Computed values

MnSe (R3̄m), Ga incorporated on the Mn sublattice (GaMn), substituted fraction x = 1/14
functional: WC
net spin magnetic moment per cell: 4 μ_B
maximum local spin moment: 4.182 μ_B

BN, S incorporated on the N sublattice (SN) in a sheet, substituted fraction x = 1/16
functional: r²SCAN+D3(BJ)
net spin magnetic moment per cell: 1 μ_B
maximum local spin moment: 0.048 μ_B

InGa₄AlP₆ (P3m1), Ti incorporated on the Ga sublattice (TiGa) (site 1 of 4), substituted fraction x = 1/12
functional: optB88-vdW
net spin magnetic moment per cell: 1 μ_B
maximum local spin moment: 0.808 μ_B

YAlO₃ (Imma), neutral Li interstitial defect (Liᵢ), 40-atom simulation cell
functional: DFT (r2SCAN)
net spin magnetic moment per cell: 1 μ_B
maximum local spin moment: 0.266 μ_B

B1 PbSe, Au incorporated on the Pb sublattice (AuPb), substituted fraction x = 1/16
functional: DFT (PBEsol)
remark: doubtful
net spin magnetic moment per cell: 0.000 μ_B
maximum local spin moment: 0.000 μ_B

Sr₄SSe₃ (R3̄m), P incorporated on the S sublattice (PS), substituted fraction x = 1/4
functional: PBE+D4
net spin magnetic moment per cell: 1 μ_B
maximum local spin moment: 0.771 μ_B

ZrTiO4 (I-4m2), Sc substituting for Ti, under -1% of biaxial strain in the (001) plane, 1 in 5
functional: DFT (PBEsol)
net spin magnetic moment per cell: 1 μ_B
maximum local spin moment: 0.185 μ_B

AgAuF₄ (Fmmm), Pb incorporated on the Ag sublattice (PbAg), substituted fraction x = 1/4
functional: r²SCAN+D3(BJ)
net spin magnetic moment per cell: 1 μ_B
maximum local spin moment: 0.166 μ_B